Relaxed structures from a DFT study of N on O's site near the interface of Al2O3 on Al0.25Ga0.75N(0001)

They can include metastable forms and reference structures, such as a clean host or a free molecule. Learned potentials proposed many of the starting structures, and made any amorphous part.

A periodic cell (Al71Ga56H4N76O78, charge +2, net moment 1 μB), relaxed in r2SCAN:
285
Lattice="11.4785 0 0 -0.4415 11.47 0 -0.3357 -0.4538 23.5157" pbc="T T T"
N 3.472 0.869 0.029
N 5.544 3.172 0.028
N 2.498 4 0.136
N 10.92 4.791 0.145
N 7.801 5.488 0.053
N 0.778 10.074 0.067
N 0.339 1.675 0.199
N 8.703 2.4 0.161
N 4.68 6.285 0.199
N 6.891 8.591 0.174
N 6.517 0.16 0.315
N 1.709 7.073 0.288
N 10.003 7.839 0.34
N 3.922 9.319 0.257
N 9.089 10.918 0.325
Al 5.155 1.444 0.739
Ga 2.164 2.17 0.734
Ga 7.325 3.711 0.7
Ga 10.46 2.992 0.768
Ga 4.293 4.46 0.779
Ga 1.197 5.252 0.832
Ga 9.536 5.995 0.827
Ga 6.509 6.765 0.783
Ga 2.543 10.61 0.779
Ga 10.935 11.331 0.808
Al 8.265 0.715 0.887
Al 3.46 7.567 0.86
Ga 0.327 8.338 0.863
Ga 8.636 9.094 0.911
Al 5.642 9.833 0.864
N 5.173 1.384 2.674
N 2.156 2.156 2.703
N 10.517 2.955 2.713
N 7.393 3.716 2.685
N 4.317 4.48 2.728
N 6.518 6.788 2.733
N 3.397 7.547 2.74
N 5.657 9.882 2.747
N 2.551 10.654 2.731
N 10.949 11.357 2.748
N 8.239 0.672 2.759
N 1.238 5.292 2.774
N 9.604 6 2.771
N 0.39 8.29 2.797
N 8.72 9.081 2.82
Al 6.506 0.171 3.342
Al 3.448 0.919 3.341
Ga 5.638 3.183 3.328
Ga 2.552 3.962 3.348
Ga 0.372 1.681 3.356
Ga 8.735 2.462 3.352
Ga 10.95 4.732 3.386
Ga 7.826 5.491 3.364
Ga 4.751 6.272 3.362
Al 1.685 7.034 3.383
Ga 10.067 7.794 3.386
Ga 6.949 8.569 3.408
Ga 3.872 9.35 3.357
Ga 0.808 10.099 3.4
Ga 9.165 10.881 3.393
N 6.548 0.162 5.239
N 3.434 0.879 5.258
N 0.348 1.7 5.314
N 8.808 2.457 5.305
N 5.671 3.201 5.283
N 2.578 3.96 5.297
N 10.957 4.686 5.346
N 7.835 5.527 5.316
N 4.818 6.298 5.319
N 1.696 7.021 5.278
N 10.063 7.818 5.338
N 3.866 9.366 5.307
N 0.854 10.104 5.344
N 9.2 10.821 5.342
N 7.014 8.546 5.356
Ga 8.315 0.661 5.918
Ga 5.209 1.413 5.898
Ga 2.135 2.179 5.941
Al 10.532 2.93 5.931
Ga 7.447 3.711 5.912
Ga 4.349 4.49 5.9
Ga 1.262 5.239 5.938
Ga 9.635 6.005 5.916
Al 6.557 6.792 5.906
Ga 3.456 7.564 5.928
Ga 0.381 8.304 5.936
Al 8.764 9.068 5.922
Ga 5.661 9.853 5.91
Al 2.581 10.613 5.922
Ga -0.059 -0.107 5.951
N 5.223 1.429 7.849
N 10.55 2.861 7.838
N 6.582 6.796 7.794
N 8.808 9.075 7.82
N 2.62 10.587 7.824
N -0.001 -0.086 7.911
N 8.343 0.68 7.878
N 2.127 2.219 7.931
N 7.498 3.672 7.868
N 4.326 4.479 7.852
N 1.324 5.208 7.912
N 9.676 5.979 7.867
N 3.479 7.603 7.893
N 0.411 8.283 7.894
N 5.636 9.859 7.858
Ga 5.692 3.216 8.434
Ga 10.997 4.669 8.441
Ga 7.88 5.5 8.437
Ga 4.817 6.284 8.417
Ga 7.016 8.608 8.425
Ga 6.565 0.172 8.49
Ga 3.467 0.899 8.488
Al 0.399 1.656 8.498
Al 8.805 2.416 8.459
Al 2.63 3.965 8.495
Ga 1.731 7.016 8.527
Ga 10.116 7.773 8.474
Al 3.914 9.364 8.468
Ga 0.869 10.065 8.525
Ga 9.248 10.861 8.488
N 4.851 6.27 10.346
N 6.545 0.192 10.449
N 0.413 1.635 10.439
N 8.851 2.423 10.359
N 5.691 3.258 10.377
N 11.007 4.602 10.391
N 7.864 5.522 10.391
N 10.145 7.721 10.439
N 7.015 8.704 10.363
N 3.933 9.408 10.369
N 9.294 10.847 10.443
N 3.472 0.865 10.465
N 2.72 3.987 10.451
N 1.761 6.98 10.549
N 0.931 10.008 10.504
Ga 7.493 3.69 10.928
Ga 6.588 6.884 10.949
Ga 5.229 1.497 11.005
Ga 2.189 2.187 10.984
Al 10.561 2.855 10.982
Al 4.484 4.55 10.983
Ga 1.273 5.162 10.99
Ga 9.681 5.913 10.957
Ga 3.578 7.596 10.954
Ga 8.828 9.069 10.98
Al 5.669 9.914 10.994
Ga 0.024 -0.193 11.116
Ga 8.354 0.64 11.099
Ga 0.411 8.228 11.15
Al 2.634 10.585 11.105
H 8.357 0.522 12.633
N 9.348 5.177 12.736
O 4.048 7.55 12.741
O 6.711 7.485 12.702
O 5.411 9.994 12.749
O 4.896 2.034 12.839
O 10.617 2.748 12.804
O 7.454 3.344 12.786
O 4.905 4.766 12.752
O 9.237 8.878 12.827
O 2.052 2.352 12.943
O 0.893 4.96 12.9
O 2.662 10.815 12.905
O -0.153 10.811 12.952
O 0.294 7.885 13.118
O 8.514 5.921 13.539
Al 0.671 3.286 13.581
Al 5.833 3.411 13.631
Al 9.056 3.177 13.682
Al 4.241 6.103 13.724
Al 8.185 7.771 13.653
Al 5.412 8.396 13.69
Al 3.498 2.131 13.943
Al 0.99 6.431 13.876
Al 10.714 9.348 13.872
Al 4.236 10.804 13.857
Al 1.673 -0.234 14.151
O 2.67 6.181 14.486
O 8.804 1.552 14.605
O 5.634 0.498 14.833
O 7.011 8.658 14.801
O 4.222 3.488 14.871
O 5.306 6.826 14.876
O 4.278 9.35 14.885
O 3.192 0.686 14.975
O 0.507 0.887 15.017
O 9.751 4.183 15.057
O 9.42 7.507 15.141
O 0.746 9.749 15.106
O 9.515 10.271 15.053
Al 10.206 0.559 15.181
O 6.833 3.114 15.154
O 0.841 3.389 15.33
Al 8.993 5.759 15.311
Al 7.155 1.233 15.402
O 0.534 6.102 15.633
Al 8.047 9.675 15.857
O 7.405 5.773 16.114
Al 6.494 7.357 16.126
Al -0.311 4.566 16.159
Al 2.241 6.356 16.188
O 7.783 -0.301 16.372
Al 4.559 0.808 16.369
Al 0.593 1.941 16.57
Al 4.098 3.868 16.607
Al 7.081 4.061 16.612
Al 3.938 9.051 16.56
O 2.371 8.074 16.654
O 10.354 1.31 16.76
Al 0.928 9.214 16.759
O 6.191 1.475 17.028
O 9.853 5.786 16.976
Al 9.557 7.575 17.06
O 7.927 8.339 17.057
O 3.736 2.248 17.172
O 2.962 5.136 17.208
O 5.205 7.959 17.236
O 10.785 8.805 17.341
O 3.938 10.7 17.286
O -0.174 3.461 17.537
O 5.594 4.359 17.451
O 8.487 3.72 17.64
Al 7.151 0.355 17.92
Al 9.612 2.383 17.936
O 1.481 1.332 18.021
O 1.525 9.838 18.339
O 8.477 1.155 18.645
Al 9.007 5.259 18.625
Al 3.225 2.228 18.88
O 9.622 7.211 18.947
Al 4.975 7.593 18.966
O 5.878 10.741 19.049
Al 1.495 -0.068 19.131
Al 10.235 9.269 19.052
O 2.054 3.612 19.212
Al 2.765 5.271 19.242
O 1.504 6.588 19.178
O 3.66 8.755 19.211
O 8.639 10.078 19.21
Al 4.059 10.589 19.225
O -0.664 10.965 19.208
Al 5.711 4.558 19.286
O 4.47 5.942 19.286
Al 0.231 3.411 19.358
O 3.354 0.515 19.491
O 10.535 2.1 19.466
O 10.584 4.89 19.483
Al 1.875 8.396 19.504
Al 9.812 0.429 19.588
O 4.702 3.121 19.637
O 7.439 5.11 19.564
Al 7.065 9.612 19.697
Al -0.293 6.622 19.758
O 6.434 8.019 19.773
O 0.081 8.463 19.978
O 1.553 -0.375 21.034
O 6.683 2.018 21.231
O 0.487 3.562 21.221
O 2.917 5.096 21.172
O 3.951 10.515 21.187
O 9.256 0.546 21.299
O 5.707 4.705 21.345
O 2.019 8.542 21.326
O 3.3 2.187 21.46
Al 5.159 2.796 21.486
O 8.895 3.784 21.469
Al 7.537 5.047 21.547
O 10.757 6.298 21.489
O 7.187 9.679 21.471
Al 3.135 0.357 21.585
O 7.962 6.841 21.589
O 4.771 7.558 21.563
O 9.963 9.196 21.605
Al 0.445 9.499 21.657
Al 8.298 2.05 21.792
Al 2.174 3.57 21.78
Al 10.543 4.472 21.777
Al 6.575 7.999 21.751
Al 4.372 5.829 21.861
Al 3.626 8.916 21.918
Al 9.558 7.47 22.042
Al 8.695 10.403 22.025
H -0.004 1.199 22.693
H 6.211 -0.315 22.805
H 1.346 6.635 22.783

A periodic cell (Al71Ga56H4N76O78, charge +1), relaxed in r2SCAN:
285
Lattice="11.4785 0 0 -0.4415 11.47 0 -0.3357 -0.4538 23.5157" pbc="T T T"
N 3.466 0.867 0.021
N 5.544 3.174 0.033
N 2.492 4.001 0.103
N 10.899 4.799 0.143
N 7.788 5.493 0.05
N 0.771 10.08 0.061
N 0.331 1.68 0.194
N 8.695 2.403 0.157
N 4.671 6.29 0.195
N 6.883 8.595 0.171
N 6.51 0.163 0.313
N 1.7 7.078 0.281
N 9.987 7.843 0.347
N 3.915 9.323 0.254
N 9.078 10.925 0.33
Al 5.147 1.451 0.733
Ga 2.161 2.179 0.716
Ga 7.316 3.717 0.696
Ga 10.452 2.999 0.761
Ga 4.281 4.46 0.761
Ga 1.192 5.249 0.808
Ga 9.52 5.999 0.826
Ga 6.497 6.766 0.777
Ga 2.536 10.615 0.773
Ga 10.929 11.337 0.802
Al 8.255 0.723 0.886
Al 3.452 7.57 0.854
Ga 0.318 8.342 0.855
Ga 8.624 9.1 0.913
Al 5.635 9.837 0.86
N 5.167 1.39 2.673
N 2.153 2.165 2.693
N 10.513 2.963 2.708
N 7.39 3.725 2.686
N 4.31 4.487 2.719
N 6.512 6.795 2.73
N 3.392 7.553 2.735
N 5.652 9.888 2.744
N 2.546 10.662 2.728
N 10.946 11.366 2.742
N 8.233 0.682 2.759
N 1.234 5.299 2.758
N 9.598 6.008 2.77
N 0.386 8.299 2.792
N 8.713 9.089 2.822
Al 6.5 0.178 3.339
Al 3.441 0.928 3.337
Ga 0.37 1.692 3.35
Ga 8.732 2.473 3.35
Ga 5.632 3.192 3.321
Ga 2.547 3.972 3.343
Ga 10.948 4.743 3.379
Ga 7.822 5.5 3.364
Ga 4.746 6.277 3.359
Al 1.68 7.039 3.377
Ga 10.064 7.802 3.382
Ga 6.942 8.574 3.408
Ga 3.865 9.355 3.352
Ga 0.804 10.107 3.396
Ga 9.162 10.892 3.386
N 6.545 0.169 5.236
N 3.429 0.891 5.257
N 0.347 1.716 5.309
N 8.81 2.47 5.303
N 5.668 3.213 5.28
N 2.575 3.974 5.295
N 10.959 4.701 5.339
N 7.835 5.539 5.315
N 4.819 6.307 5.317
N 1.695 7.029 5.272
N 10.065 7.83 5.332
N 3.862 9.372 5.301
N 0.853 10.118 5.342
N 9.202 10.836 5.332
N 7.011 8.552 5.355
Ga -0.058 -0.088 5.95
Ga 8.316 0.673 5.909
Ga 5.207 1.424 5.893
Ga 2.132 2.195 5.945
Al 10.535 2.951 5.933
Ga 7.447 3.725 5.909
Ga 4.346 4.503 5.904
Ga 1.259 5.252 5.948
Ga 9.637 6.017 5.918
Al 6.556 6.797 5.915
Ga 3.455 7.569 5.931
Ga 0.383 8.316 5.935
Al 8.764 9.082 5.91
Ga 5.655 9.857 5.908
Al 2.582 10.621 5.922
N 5.225 1.439 7.842
N 10.556 2.894 7.839
N 6.587 6.794 7.805
N 8.81 9.098 7.798
N 2.629 10.592 7.824
N 0.004 -0.056 7.91
N 8.346 0.694 7.863
N 2.126 2.243 7.936
N 7.505 3.686 7.861
N 4.325 4.492 7.856
N 1.323 5.227 7.923
N 9.684 6.001 7.865
N 3.483 7.605 7.893
N 0.421 8.304 7.887
N 5.631 9.858 7.853
Al 8.814 2.429 8.449
Ga 5.699 3.231 8.423
Ga 4.817 6.294 8.444
Ga 7.027 8.616 8.414
Ga 6.571 0.171 8.47
Ga 3.462 0.912 8.478
Al 0.394 1.69 8.511
Al 2.63 3.991 8.517
Ga 10.997 4.701 8.48
Ga 7.902 5.506 8.452
Ga 1.736 7.034 8.547
Ga 10.117 7.803 8.468
Al 3.914 9.357 8.485
Ga 0.871 10.088 8.521
Ga 9.252 10.877 8.482
N 8.867 2.426 10.336
N 7.034 8.703 10.338
N 6.555 0.171 10.421
N 3.462 0.877 10.447
N 5.709 3.258 10.357
N 11.001 4.654 10.435
N 7.902 5.508 10.415
N 4.858 6.271 10.377
N 10.145 7.78 10.403
N 3.935 9.38 10.395
N 9.303 10.875 10.429
N 0.403 1.691 10.46
N 2.725 4.021 10.478
N 0.935 10.054 10.495
N 1.76 7.014 10.555
Ga 5.243 1.478 10.942
Ga 7.515 3.679 10.918
Ga 6.617 6.874 10.929
Ga 2.191 2.217 10.988
Al 10.541 2.908 11.022
Al 4.513 4.541 11.012
Ga 9.671 5.983 11.019
Ga 8.831 9.104 11.003
Al 5.689 9.889 10.976
Ga 0.027 -0.145 11.104
Ga 8.358 0.652 11.08
Ga 1.28 5.211 11.062
Ga 3.574 7.569 11.056
Ga 0.404 8.279 11.122
Al 2.646 10.594 11.099
H 8.335 0.531 12.609
O 7.537 3.26 12.749
O 6.805 7.449 12.653
O 5.452 9.901 12.729
O 4.958 1.929 12.754
O 4.992 4.667 12.773
O 10.549 2.901 12.851
N 9.665 6.234 12.918
O 4.005 7.392 12.867
O 9.175 9.05 12.861
O 2.713 10.805 12.895
O 2.072 2.409 12.952
O 0.9 5.072 12.969
O -0.133 10.924 12.953
O 0.221 8.04 13.061
Al 5.91 3.28 13.612
Al 0.687 3.375 13.606
O 8.435 5.68 13.634
Al 8.364 7.614 13.551
Al -0.072 6.424 13.747
Al 5.526 8.305 13.692
Al 4.366 5.957 13.834
Al 10.709 9.457 13.814
Al 4.303 10.729 13.837
Al 3.564 2.044 13.859
Al 8.96 3.024 13.87
Al 1.721 -0.225 14.165
O 8.854 1.379 14.623
O 5.674 0.459 14.801
O 5.492 6.804 14.831
O 7.143 8.587 14.764
O 3.212 0.662 14.949
O 4.499 3.154 14.867
O 4.367 9.294 14.873
O 0.56 0.878 15.063
O 7.093 3.076 15.101
O 9.831 4.115 15.071
O 3.292 5.371 15.068
O 9.57 7.373 15.15
O 0.784 9.769 15.085
O 9.591 10.238 15.126
Al 10.293 0.506 15.238
Al 8.977 5.649 15.343
Al 7.196 1.13 15.406
O 0.894 3.377 15.364
O 0.562 6.071 15.477
Al 8.084 9.633 15.831
Al 2.235 6.256 16.136
Al 6.589 7.334 16.123
Al -0.254 4.548 16.189
O 7.451 5.717 16.235
Al 4.543 0.903 16.31
Al 3.931 4.037 16.387
O 7.322 11.096 16.391
Al 3.979 9.036 16.538
Al 0.635 1.949 16.587
Al 7.029 3.981 16.635
O 2.408 8.013 16.555
Al 0.98 9.169 16.711
O 10.387 1.314 16.78
O 6.217 1.506 16.989
O 9.926 5.715 16.999
Al 9.633 7.512 17.031
O 8.015 8.3 17.032
O 3.677 2.352 17.096
O 5.258 7.947 17.214
O 3.956 10.724 17.239
O 5.49 4.383 17.344
O 10.85 8.745 17.328
O 2.74 5.104 17.406
O -0.141 3.45 17.577
O 8.469 3.677 17.655
Al 7.127 0.344 17.91
Al 9.616 2.363 17.949
O 1.506 1.328 18.027
O 1.546 9.811 18.309
O 8.477 1.116 18.625
Al 8.985 5.23 18.614
Al 3.211 2.24 18.806
O 9.631 7.189 18.929
Al 4.976 7.58 18.936
Al 10.244 9.253 19.002
O 5.87 10.737 19.044
Al 1.507 -0.086 19.109
Al 5.653 4.558 19.192
Al 2.713 5.258 19.247
O 1.462 6.595 19.249
O 3.656 8.744 19.172
O 8.647 10.051 19.219
Al 4.047 10.586 19.18
O -0.66 10.953 19.158
O 4.447 5.944 19.287
Al 0.208 3.388 19.404
O 2.035 3.548 19.368
O 3.367 0.523 19.464
O 10.518 2.073 19.482
O 10.546 4.865 19.531
O 7.389 5.1 19.527
Al 1.863 8.386 19.508
Al 9.808 0.396 19.58
O 4.703 3.108 19.602
Al 7.06 9.611 19.696
Al -0.314 6.617 19.776
O 6.421 8.022 19.769
O 0.061 8.484 19.991
O 1.553 -0.373 21.011
O 6.667 1.99 21.228
O 2.896 5.113 21.182
O 3.945 10.508 21.166
O 9.243 0.534 21.292
O 0.437 3.535 21.266
O 2.014 8.552 21.325
O 5.683 4.691 21.352
O 3.332 2.179 21.479
Al 5.153 2.797 21.457
O 8.856 3.782 21.464
Al 7.499 5.04 21.525
O 10.736 6.306 21.504
O 7.174 9.678 21.47
Al 3.144 0.359 21.562
O 7.944 6.834 21.578
O 4.762 7.56 21.566
O 9.948 9.196 21.634
Al 0.431 9.503 21.645
Al 2.164 3.554 21.716
Al 6.56 7.997 21.743
Al 8.282 2.041 21.785
Al 10.505 4.478 21.769
Al 4.36 5.827 21.851
Al 3.621 8.919 21.913
Al 9.535 7.474 22.049
Al 8.681 10.399 22.031
H -0.015 1.212 22.688
H 6.205 -0.308 22.803
H 1.343 6.641 22.776

A periodic cell (Al71Ga56H4N76O78, charge +5), relaxed in r2SCAN:
285
Lattice="11.4785 0 0 -0.4415 11.47 0 -0.3357 -0.4538 23.5157" pbc="T T T"
N 3.456 0.871 0.036
N 5.534 3.174 0.032
N 7.793 5.489 0.059
N 0.767 10.075 0.072
N 0.33 1.676 0.208
N 8.694 2.399 0.168
N 2.488 4.005 0.161
N 10.911 4.793 0.164
N 4.673 6.293 0.206
N 6.874 8.591 0.175
N 6.506 0.159 0.321
N 1.697 7.075 0.296
N 9.99 7.837 0.345
N 3.905 9.315 0.261
N 9.083 10.916 0.352
Al 5.144 1.442 0.742
Ga 2.152 2.172 0.747
Ga 7.319 3.712 0.705
Ga 10.452 2.99 0.776
Ga 4.287 4.465 0.788
Ga 1.187 5.258 0.848
Ga 9.525 5.997 0.841
Ga 6.501 6.766 0.791
Ga 2.529 10.612 0.788
Ga 10.93 11.334 0.822
Al 8.253 0.715 0.897
Al 3.447 7.567 0.873
Ga 0.314 8.34 0.868
Ga 8.623 9.091 0.922
Al 5.628 9.835 0.867
N 5.167 1.382 2.678
N 2.153 2.156 2.712
N 10.514 2.955 2.722
N 7.389 3.719 2.695
N 4.315 4.483 2.736
N 6.514 6.789 2.746
N 2.548 10.653 2.739
N 8.232 0.671 2.771
N 1.234 5.294 2.787
N 9.598 6.002 2.788
N 3.394 7.548 2.753
N 0.383 8.291 2.807
N 8.711 9.078 2.834
N 5.65 9.879 2.753
N 10.945 11.357 2.759
Al 6.499 0.169 3.343
Al 3.444 0.918 3.343
Ga 8.732 2.46 3.344
Ga 5.632 3.178 3.319
Ga 2.549 3.961 3.344
Ga 0.371 1.681 3.354
Ga 10.947 4.732 3.383
Ga 7.82 5.493 3.369
Ga 4.748 6.273 3.366
Al 1.681 7.036 3.383
Ga 10.062 7.799 3.39
Ga 6.941 8.57 3.412
Ga 3.868 9.351 3.36
Ga 0.806 10.101 3.399
Ga 9.161 10.881 3.39
N 6.543 0.154 5.25
N 3.436 0.879 5.265
N 0.352 1.697 5.316
N 8.81 2.452 5.304
N 5.668 3.192 5.281
N 2.58 3.957 5.3
N 7.835 5.528 5.342
N 4.82 6.296 5.339
N 1.701 7.022 5.281
N 3.87 9.368 5.321
N 0.858 10.108 5.348
N 9.2 10.819 5.35
N 10.963 4.686 5.355
N 10.063 7.825 5.36
N 7.01 8.545 5.373
Ga -0.057 -0.105 5.937
Ga 8.312 0.657 5.901
Ga 5.207 1.407 5.893
Ga 2.137 2.176 5.932
Al 10.536 2.925 5.909
Ga 7.441 3.695 5.878
Ga 4.35 4.479 5.882
Ga 1.274 5.24 5.92
Ga 9.646 6.005 5.895
Al 6.554 6.798 5.907
Ga 3.457 7.569 5.917
Ga 0.394 8.312 5.915
Al 8.754 9.075 5.916
Ga 5.661 9.85 5.915
Al 2.584 10.616 5.919
N 10.558 2.857 7.824
N 7.494 3.649 7.845
N 4.335 4.461 7.848
N 6.583 6.799 7.834
N 8.785 9.084 7.843
N 2.629 10.589 7.832
N 0.001 -0.085 7.911
N 8.338 0.676 7.87
N 5.227 1.419 7.857
N 2.132 2.217 7.937
N 1.348 5.211 7.914
N 9.699 5.981 7.882
N 3.487 7.607 7.9
N 0.437 8.293 7.884
N 5.646 9.849 7.894
Ga 7.892 5.459 8.326
Al 8.814 2.406 8.418
Ga 5.694 3.201 8.42
Ga 11.036 4.646 8.385
Ga 4.789 6.261 8.37
Ga 10.139 7.812 8.397
Ga 7.009 8.617 8.441
Ga 6.569 0.171 8.489
Ga 3.47 0.9 8.483
Al 0.406 1.658 8.483
Al 2.642 3.955 8.486
Ga 1.746 7.019 8.51
Al 3.914 9.37 8.473
Ga 0.877 10.078 8.508
Ga 9.251 10.883 8.465
N 8.862 2.415 10.318
N 7.905 5.47 10.321
N 4.846 6.238 10.327
N 0.41 1.659 10.44
N 5.71 3.245 10.388
N 11.026 4.61 10.373
N 10.178 7.765 10.378
N 3.931 9.416 10.387
N 9.287 10.863 10.43
N 6.553 0.174 10.46
N 3.478 0.871 10.476
N 2.737 3.984 10.46
N 0.926 10.027 10.501
Ga 9.717 5.959 10.619
N 1.805 6.987 10.57
N 7.003 8.649 10.551
Ga 6.609 6.798 10.697
Ga 7.518 3.647 10.874
Ga 3.625 7.61 10.945
Ga 8.875 9.085 10.939
Ga 5.234 1.481 11.001
Ga 2.189 2.189 10.977
Al 10.548 2.866 10.965
Al 4.497 4.524 10.989
Ga 1.301 5.168 10.977
Ga 0.024 -0.163 11.089
Ga 8.357 0.649 11.067
Ga 0.448 8.244 11.107
Al 5.626 9.937 11.067
Al 2.623 10.6 11.11
H 8.344 0.656 12.608
O 9.487 5.555 12.63
O 4.417 7.593 12.674
O 10.542 2.811 12.796
O 7.571 3.476 12.782
O 4.988 4.79 12.766
O 7.701 6.739 12.847
O 9.405 8.997 12.77
O 5.301 10.109 12.815
O 4.937 2.037 12.868
O 0.907 4.978 12.884
O 2.615 10.838 12.908
O -0.141 10.924 12.947
O 2.042 2.372 12.953
O 0.355 7.922 13.09
N 8.502 5.793 13.303
Al 0.635 3.312 13.557
Al 5.895 3.408 13.632
Al 4.365 6.167 13.709
Al 9 2.914 13.798
Al 1.04 6.454 13.836
Al 8.377 8.166 13.821
Al 10.882 9.415 13.803
Al 3.506 2.216 13.938
Al 5.291 8.632 13.898
Al 4.126 10.946 13.934
Al 1.685 -0.157 14.133
O 2.759 6.317 14.422
O 7.018 8.982 14.513
O 8.829 1.347 14.649
O 5.466 6.976 14.812
O 3.233 0.721 14.934
O 4.284 3.52 14.894
O 9.728 4.131 14.948
O 5.633 0.52 14.95
O 9.318 7.289 15.027
O 4.167 9.461 15.005
O 0.515 0.863 15.072
O 6.963 3.032 15.077
O 0.754 9.785 15.069
O 9.474 10.144 15.115
Al 10.257 0.427 15.271
O 0.825 3.379 15.301
Al 8.837 5.578 15.36
Al 7.184 1.171 15.45
O 0.561 6.093 15.566
Al 7.912 9.711 15.908
Al -0.319 4.562 16.112
O 7.279 5.549 16.13
Al 2.247 6.396 16.148
Al 6.416 7.108 16.302
Al 4.54 0.853 16.407
O 7.691 -0.303 16.502
Al 0.582 1.947 16.592
Al 4.052 3.895 16.631
O 2.327 8.098 16.647
Al 6.973 3.705 16.744
Al 3.883 9.093 16.718
Al 0.882 9.219 16.729
O 10.352 1.26 16.8
O 9.812 5.721 16.906
O 7.831 8.195 16.865
Al 9.527 7.501 17.027
O 6.35 1.71 17.07
O 3.751 2.258 17.193
O 2.941 5.171 17.153
O 5.132 7.878 17.267
O 10.725 8.769 17.26
O 3.982 10.785 17.352
O -0.193 3.45 17.503
O 5.536 4.353 17.485
O 8.495 3.662 17.65
Al 7.139 0.466 18.037
O 1.493 1.341 18.012
Al 9.658 2.372 17.972
O 1.477 9.854 18.291
Al 8.971 5.216 18.622
O 8.511 1.186 18.722
Al 3.212 2.242 18.918
O 9.567 7.166 18.863
Al 10.205 9.274 18.993
Al 1.476 -0.058 19.127
Al 4.925 7.605 19.05
O 3.621 8.808 19.131
O 8.601 10.045 19.119
O 5.864 10.834 19.129
O 2.05 3.642 19.172
O 1.48 6.599 19.168
O -0.683 10.953 19.172
Al 5.675 4.563 19.332
Al 2.73 5.297 19.292
O 4.432 5.942 19.297
Al 4.055 10.64 19.302
Al 0.24 3.442 19.362
O 10.574 4.891 19.426
O 3.32 0.527 19.516
O 10.602 2.09 19.481
Al 1.824 8.412 19.476
Al 9.844 0.442 19.626
O 7.41 5.098 19.55
O 4.698 3.101 19.659
Al -0.334 6.616 19.732
Al 7.049 9.666 19.733
O 6.417 8.072 19.755
O 0.026 8.45 19.92
O 1.513 -0.37 21.026
O 6.677 2.016 21.23
O 0.487 3.61 21.215
O 2.897 5.104 21.188
O 3.916 10.514 21.201
O 9.264 0.536 21.315
O 5.692 4.715 21.346
O 1.983 8.557 21.291
O 3.264 2.198 21.461
Al 5.15 2.787 21.511
O 8.89 3.786 21.463
O 10.713 6.293 21.46
O 4.739 7.572 21.513
O 7.195 9.69 21.49
Al 3.089 0.369 21.605
Al 7.527 5.048 21.562
O 7.938 6.848 21.576
O 9.956 9.197 21.607
Al 0.412 9.509 21.664
Al 8.29 2.05 21.802
Al 2.157 3.582 21.818
Al 10.53 4.476 21.808
Al 6.563 8.012 21.76
Al 4.357 5.836 21.876
Al 3.581 8.916 21.933
Al 9.536 7.47 22.048
Al 8.701 10.404 22.062
H -0.012 1.196 22.702
H 6.206 -0.313 22.811
H 1.335 6.632 22.791
